Calculated properties

compound  symmetry  functional  remark  result
GdIn31O48  P2  DFT (r2SCAN)  the magnetic order is undecided  net spin moment 0.09 Bohr magnetons per atom
Pb$_2$Zr$_4$N$_3$  P$\bar{3}$m1, No. 164  DFT (r2SCAN)  -  volume per atom 17.6 Å³/atom
Ba$_4$PdPt$_3$Si$_4$  R3, No. 146  DFT (r2SCAN)  -  formation energy per atom -1.01 eV atom⁻¹
Cs3O(PF6)  P4/mbm  r2SCAN+rVV10  -  modulus of rigidity 12 GPa; Young's modulus 31 GPa
Ba$_2$Ge$_3$Si  R32, No. 155  r2SCAN+rVV10  -  bulk modulus K 52 GPa
GeMo$_{31}$O$_{47}$N  P1, No. 1  Slack's formula on r2SCAN+U's elastic constants  -  κ$_L$ (Slack, 300 K) 1.0 W/m-K
LiLa5Si4ON10  P1  DFT (r2SCAN)  -  formation energy per atom -1.71 eV atom⁻¹
MgTiVO$_4$  P4$_1$22, No. 91  r2SCAN+U  -  formation energy per atom -2.95 eV atom⁻¹